TiN (100), bare, tricarbonyl(trimethylenemethane)ruthenium adsorbed on a full inhibitor layer of 1,2-ethanedithiol (bound by ethanedithiol → C2H5S2* + ½ H2; 3.4 per nm²), slab cell with a surface area of 1.78 nm² by rev-vdW-DF2//r²SCAN+rVV10 (remark: not checked against measurements; its electronic state is in doubt; the reference layer relaxed to a lower form) -> molecular adsorption energy (negative if bound) -0.38 eV
a-HfO₂ with 6.7 F/nm², reaction [C2H6N]* + MoO2Cl2 → Cl* + [C2H6N]MoO2Cl at a full inhibitor layer of (dimethylamino)trimethylsilane (bound by SiMe3(NMe2) + F* → C2H6N* + SiC3H9F; 2.5 per nm²), at a gas pressure of 10 Pa, in a 1.19 nm² simulation cell by transition-state theory on ωB97M-V//r²SCAN+rVV10 (remark: not checked against measurements; from a constrained structure, not a true saddle; one patch of a glass that a learned potential made; the slab has a lower form; with estimated vibrations) -> Arrhenius parameter E_a for the rate constant from the adsorbed state at 400 °C 1.20 eV, log10 of the first-order rate constant for reaction of the adsorbed species, in s⁻¹, at 400 °C 4.2, log10 of the rate constant of the reverse reaction in s⁻¹ at 400 °C 11.5, log10 of the reaction probability at 400 °C -4.8